Simulation summary

monoclinic barium orthotitanate by r²SCAN => a 6.148 Å, lattice parameter b 7.682 Å, lattice constant c 11.87 Å, β (conventional cell) 117.4 degrees
KAgCO3 (potassium silver carbonate) (Pcca, no. 54), Ge_C, 25% Ge by r²SCAN => a 5.733 Å, lattice parameter b 10.58 Å, lattice constant c 5.899 Å, average of the 3 shortest interatomic distances from the doping site 1.723 Å, lattice volume change on a per-atom basis 3.425 %
CsNiC2N2Cl (I4/mmm) by r²SCAN => a 7.100 Å, lattice constant c 11.02 Å
Sn2PtSe6 (P-31m, no. 162), P_Se, 1 in 18 by r²SCAN+rVV10 => a 6.556 Å, lattice constant c 6.008 Å, average of the 3 shortest interatomic distances from the doping site 2.517 Å, lattice volume change on a per-atom basis -1.438 %
Zr2CoNiSb2 (I-42d, no. 122) by r²SCAN => a 6.091 Å, lattice constant c 12.18 Å, calculated density 7.994 g cm⁻³, average nearest-neighbor distance 2.627 Å, shortest nearest-neighbor distance 2.619 Å
K2NiF4-type Ba2ZrO4, Cs_Ba, 1 in 10 by r²SCAN => a 4.206 Å, lattice constant c 13.55 Å, average of the 9 shortest interatomic distances from the doping site 3.062 Å, lattice volume change on a per-atom basis 1.082 %
PtPd9Sn2 (P4/mmm, no. 123) by r²SCAN => a 3.997 Å, lattice constant c 11.77 Å
open-framework silicon (Si24) (Cmcm, no. 63), Pb_Si (site 3 of 3), 1 in 60 by r²SCAN => a 3.846 Å, lattice parameter b 10.75 Å, lattice constant c 12.78 Å, average of the 4 shortest interatomic distances from the doping site 2.580 Å, lattice volume change on a per-atom basis 1.403 %
NbAu4Ag (P4/mmm, no. 123) by r²SCAN => a 2.936 Å, lattice constant c 12.15 Å, calculated density 15.67 g cm⁻³, average nearest-neighbor distance 2.878 Å, shortest nearest-neighbor distance 2.866 Å
chalcopyrite silver aluminum selenide, Ta_Ag, 1 in 10 by r²SCAN => a 6.026 Å, lattice constant c 10.84 Å, average of the 4 shortest interatomic distances from the doping site 2.618 Å, lattice volume change on a per-atom basis -0.045 %
Ga2S2Te, As_Te in a sheet, 1 in 12 by r²SCAN => a 3.640 Å, z_max − z_min of the atomic positions 6.623 Å, average of the 6 shortest interatomic distances from the doping site 3.073 Å, relative change in area per atom -1.197 %
Fe2RhPd9 (P4/mmm, no. 123) by r²SCAN => a 3.868 Å, lattice constant c 11.64 Å